Computed values

| Crystal | Space group | Case | Functional | Remark | Result |
|---|---|---|---|---|---|
| tetragonal Bi1 La2 | I4/mmm | - | PBE | - | DOS near EF (about ±0.2 eV) 1.326 states/eV per atom |
| cubic Nb1 Ti1 | Pm-3m | - | r2SCAN | doubtful | avg. Fermi velocity vF 3.813 10⁵ m/s |
| rhombohedral C3 Ge4 Pb3 Si4 | R3m | on the lattice of Sn3Si4C3Ge4 | PBEsol | - | DOS near EF (about ±0.4 eV) 0.284 states/eV per atom |
| PbSnSSe | Pmm2 | - | PBE | - | cell parameter a 4.243 Å; cell parameter along the b axis 6.025 Å; length of lattice vector c 4.400 Å; crystal density 6.451 g/cm3; mean distance to the closest neighbouring atom 2.883 Å; minimum first-shell coordination distance d_min of S 2.753 Å |
| θ-CuGa2 | - | +4.5% biaxial strain in the (001) plane | PBEsol | - | lowest ω_opt(Γ) (< 0 if imaginary) 66.84 cm^-1 |
| trigonal Pb1 Si2 | P3m1 | - | PBEsol | - | crystal density 5.750 g/cm3; mean distance to the closest neighbouring atom 2.503 Å; cell parameter a 3.880 Å; length of lattice vector c 23.34 Å; average Pb-site bond length (4 nearest neighbors) 3.026 Å |
| ZrSnS2Se2 | P-3m1 | on the lattice of ZrTiS2Se2 | PBE+D3(BJ) | - | mean distance to the closest neighbouring atom 2.595 Å; average Sn-site bond length (6 nearest neighbors) 2.543 Å |
| cubic CsPbBr3 | Pm-3m | -2.4% uniaxial strain along [111], other dimensions held | PBE+D3(BJ) | without LO-TO splitting | highest-frequency Γ mode without LO–TO splitting 105 cm^-1 |